DFT results

Task: estimate the rev-vdW-DF2 result for the band of the O-H stretch of hydrogen-bonded OH bonded to Mo and Si (one mode per cell) at the reacting site before the step O-H* + O-MoOCl3* → (O)2MoOCl2* + HCl (earlier: MoOCl4 binds at O-H and loses Cl as HCl) on amorphous SiO2 with 4.1 OH per nm² (1.5 nm² cell) (remark: not checked against measurements; one small patch, and a learned potential made the glass).
Answer: surface-normal component of the infrared intensity per cell 110 km/mol